| formula | symmetry | system | method | remark | result |
|---|---|---|---|---|---|
| Na2FeSe2 | Ibam | - | GW (G0W0 from r2SCAN) | not the ground state | theoretical maximum bandgap in the neighbourhood of the Fermi energy 1.532 eV; theoretical E_LUMO − E_HOMO 1.532 eV |
| Ca2SnSb2 | C2/m | - | v2-sregTM | - | N(E) within ~0.4 eV of EF 0.371 states/eV per atom |
| Sc3Ag4Ge2 | P31m | neutral silver vacancy (V_Ag) (12-fold site), 27 atoms per supercell, pure elements as reference | r2SCAN | - | ΔEf 0.37 eV |
| ε-diindium trisulfide (11-20) | - | d_slab = 13.1 Å | HSE06 | - | surface energy σ 0.49 J/m^2 |